Calculated properties

## α-cristobalite SiO2(101) surface with 4.9 single silanol groups per nm², band of the Si-O stretch of O bonded to Hf and Si (mixed with the Hf-O stretch of O bonded to Hf and Si; one mode per cell) at the reacting site before the step O-HfCl3* + H2 → O-HfHCl2* + HCl (earlier: HfCl4 binds at O-H and loses Cl as HCl), 1.6 nm² cell
HSE06-D3(BJ) results
remark: such values missed their lab check in r2SCAN+rVV10
harmonic wavenumber: 1038 cm-1

## HfO2 (Pca21), Ta on Hf's site next to interstitial H, charge 0, C1 symmetry, local vibrational mode: the 3rd highest of 3
r²SCAN results
harmonic wavenumber: 1216 cm-1
harmonic wavenumber (D in place of the defect's H): 893 cm-1

## (2×1) reconstruction of clean Si(001), gain peak (mostly the Si-H stretch of SiH2 bonded to Cl and Ge; the lower in wavenumber of 2 such) in the infrared difference spectrum (after less before, reacting groups only, field normal to the surface, 20 cm-1 line width) of the step SiH3Cl(g) → SiH2Cl* + H* (at the two atoms of one dimer (bare Si and bare Ge)), 2.4 nm² cell
r2SCAN+rVV10 results
remark: the product may have lower forms
harmonic wavenumber: 2197 cm-1

## β-Si3N4(10-10) functionalized with NH2 at 4.5/nm² and NH at 4.5/nm², band of the free N-H stretch of hydrogen-bonded NH2 bonded to Hf and Si (one mode per cell) at the reacting site after the step N-H* + Hf(NMe2)4 → N-Hf(NMe2)3* + HNMe2, 1.3 nm² cell
PBEsol results
remark: such values missed their lab check in r2SCAN+rVV10; the product may have lower forms
harmonic wavenumber: 3370 cm-1

## zincblende Si0.5Ge0.5 (F-43m, No. 216), B_Si-O_i complex, an ordered alloy, charge -1, C1 but nearly Cs symmetry, local vibrational mode: the highest of 6, mainly a stretch of Si-O
RPBE at r2SCAN's lattice results
remark: the structure may be metastable in r2SCAN
harmonic wavenumber (64-site cell, one k-point): 966 cm-1

## bare Ru(0001), loss peak (mostly the umbrella of CH3 bonded to three Ru) in the infrared difference spectrum (after less before, reacting groups only, field normal to the surface, 20 cm-1 line width) of the step AlMe2* → AlMe* + Me* (earlier: AlMe3 monomer dissociates at its bond to Me), 1.0 nm² cell
r2SCAN+rVV10 results
remark: such values missed their lab check in r2SCAN+rVV10; one Me had left the Al atom beforehand, which the equation doesn't show; other bonds also changed, which the equation doesn't show; the product may have lower forms
harmonic wavenumber: 1190 cm-1

## hydroxylated α-Al2O3(0001) surface with 15.3 bridging OH groups per nm², band of the O-H stretch of hydrogen-bonded OH bonded to two Al (one mode per cell) at the reacting site after the step Ru(dmbd)(CO)3 → Ru(dmbd)(CO)2* + CO (dmbd = 2,3-dimethylbutadiene), 1.4 nm² cell
PBEsol results
remark: such values missed their lab check in r2SCAN+rVV10; the product may have lower forms
harmonic wavenumber: 3495 cm-1

## amorphous InGaZnO4 slab bearing 6.9 OH per square nanometer of surface, band of the bend of OH bonded to Ga and In (the lower in wavenumber of 2 such; one mode per cell) at the reacting site before the step O-H* + Si2Cl6 → O-Si(SiCl3)Cl2* + HCl (SiCl3 = trichlorosilyl), 1.2 nm² cell
PBEsol results
remark: such values missed their lab check in r2SCAN+rVV10; one small patch, and a learned potential made the glass; less sure, as it couples to atoms that were held
harmonic wavenumber: 406 cm-1